Computed values

TaMoCo5Pt [Amm2], Hf(Ta) defect, 1 in 4 | BEEF-vdW | average DOS within approximately ±0.4 eV of the Fermi level: 0.893 states/eV per atom | spin polarization near the Fermi level: -14.60 % | net μ_spin per cell: 8.892 Bohr magnetons | max. atomic spin moment ms: 0.648 Bohr magnetons
Y2IrRh [P4/mmm], Au substituting for Rh, 1 in 8 | TASK | average DOS within approximately ±0.4 eV of the Fermi level: 0.389 states/eV per atom